Calculated properties

Formula	Space group	System	Method	Remark	Result
CuNb2	-	slab model of the (001) surface, about 9 Å thick, with Cr for the outermost Nb	v2-sregTM	-	magnetic moment 0.61 μB/atom
CuAg2	Fmmm	-	PBEsol	-	formation energy 0.03 eV/atom
Ga2Rh2Y	P4/nmm	(100) surface plane, 6.3 Å film	BEEF-vdW	-	work function 4.34 eV
Ir2UGe2	P4/nmm	(100) surface plane, 8.3 Å film	HSE06	not the ground state; doubtful: it includes the strain energy of another functional's geometry	surface energy 1.56 J/m2
Cd4SSe2Te	R3m	neutral missing cadmium atom (site 5 of 8), 48-atom cell	MS0	-	computed widest gap near the Fermi level 0.687 eV; computed gap between filled and empty levels 0.000 eV
TlCsCl2	R3m	cadmium on the thallium site, 14.3% Cd	LDA	-	net spin moment of the cell 1 μB; largest spin moment on one atom 0.246 μB
Ti4C2PSe	P-6m2	(11-20) surface plane, 8.0 Å film	PBEsol	-	density of states within about 0.2 eV of the Fermi level 0.474 states/eV per atom
NbTa3P8	P1	-	MACE-MPA-0 (machine-learned potential)	-	shear modulus (Hill average) 75.23 GPa; Young's modulus (Hill average) 194.1 GPa; highest zone-centre vibration of the computed cell 361.4 cm⁻¹; energy of mixing from NbP2 and TaP2 in the C2/m structure -5.057 meV/atom; Poisson's ratio (Hill average) 0.290; longitudinal speed of sound in a polycrystal 5.766 km/s